Calculated properties

Q: What does r2SCAN meta-GGA give for the (011) surface of RhSi in Pnma (remark: on (011), nearest to Si)?
A: The kinetic barrier to dissociative adsorption of CO<sub>2</sub> gas with the r2SCAN meta-GGA is 0.24 eV.

Task: estimate the r2SCAN meta-GGA result for PdNiSi (11-21) in P-62m, #189 (remark: on the NiSi side of (11−21), C nearest to Ni, O to Si).
Answer: kinetic barrier to dissociative adsorption of CO<sub>2</sub> gas with the r2SCAN meta-GGA 0.353 eV

Task: estimate the r2SCAN meta-GGA result for Cu<sub>2</sub>MgBa<sub>2</sub> (0001) in R-3m, #166 (remark: on (0001), with the saddle 1.74 eV below the gas).
Answer: kinetic barrier to dissociative adsorption of CO<sub>2</sub> gas with the r2SCAN meta-GGA 0.00 eV

Task: estimate the r2SCAN meta-GGA result for the (10-10) surface of C36 MgNi2 in P63/mmc (remark: on (10−10)).
Answer: kinetic barrier to dissociative adsorption of CO<sub>2</sub> gas with the r2SCAN meta-GGA 0.00 eV

Q: What does r2SCAN meta-GGA give for ZnNi<sub>3</sub>B<sub>2</sub> (001) in C2/m, #12 (remark: on (001), C next to Ni, O to Zn)?
A: The kinetic barrier to dissociative adsorption of CO<sub>2</sub> gas with the r2SCAN meta-GGA is 0.228 eV.

Task: estimate the r2SCAN meta-GGA result for Sn<sub>3</sub>PdK (001) in I4mm, #107 (remark: on the first side of (001), C next to K and Pd, O to K, Pd and Sn).
Answer: kinetic barrier to dissociative adsorption of CO<sub>2</sub> gas with the r2SCAN meta-GGA 0.917 eV, r2SCAN E<sub>act</sub> for CO<sub>2</sub>_ads dissociation 1.50 eV and r2SCAN transition-state energy for CO<sub>2</sub> dissociation 0.92 eV

Q: What does r2SCAN meta-GGA give for AlZnPr (001) in C2/m, #12 (remark: on (001), with the saddle 1.04 eV below the gas)?
A: The kinetic barrier to dissociative adsorption of CO<sub>2</sub> gas with the r2SCAN meta-GGA is 0.00 eV.

Q: What does r2SCAN meta-GGA give for Cu<sub>8</sub>Si (301) in I4/mmm, #139 (remark: on (301), C next to Cu, O to Si)?
A: The kinetic barrier to dissociative adsorption of CO<sub>2</sub> gas with the r2SCAN meta-GGA is 1.082 eV.

Task: estimate the r2SCAN meta-GGA result for the Er3 Ni1 Sn2(101) surface in Pnma (remark: on (101), with the saddle 3.49 eV below the gas).
Answer: kinetic barrier to dissociative adsorption of CO<sub>2</sub> gas with the r2SCAN meta-GGA 0.00 eV

Task: estimate the r2SCAN meta-GGA result for the (110) surface of LiCuIn4 in I422 (remark: on the second side of (110), C next to Cu, O to In and Li).
Answer: kinetic barrier to dissociative adsorption of CO<sub>2</sub> gas with the r2SCAN meta-GGA 0.465 eV, r2SCAN E<sub>act</sub> for CO<sub>2</sub>_ads dissociation 1.17 eV, r2SCAN transition-state energy for CO<sub>2</sub> dissociation 0.47 eV and CO<sub>2</sub> dissociated-state energy with the fragments next to each other (r2SCAN meta-GGA) 0.34 eV

Q: What does r2SCAN meta-GGA give for Sn<sub>3</sub>Se<sub>4</sub> (0001) in R-3m, #166 (remark: on (0001), C nearest to Sn, O to Se and Sn)?
A: The kinetic barrier to dissociative adsorption of CO<sub>2</sub> gas with the r2SCAN meta-GGA is 3.659 eV and the r2SCAN transition-state energy for CO<sub>2</sub> dissociation is 3.66 eV.

Task: estimate the r2SCAN meta-GGA result for W<sub>4</sub>Nb (40-1) in C2/m, #12 (remark: on (40−1), with the saddle 1.83 eV below the gas).
Answer: kinetic barrier to dissociative adsorption of CO<sub>2</sub> gas with the r2SCAN meta-GGA 0.00 eV

Task: estimate the r2SCAN meta-GGA result for BiSn<sub>3</sub>Pr<sub>2</sub> (010) in Cmmm, #65 (remark: on the second side of (010), with the saddle 0.11 eV below the gas).
Answer: kinetic barrier to dissociative adsorption of CO<sub>2</sub> gas with the r2SCAN meta-GGA 0.00 eV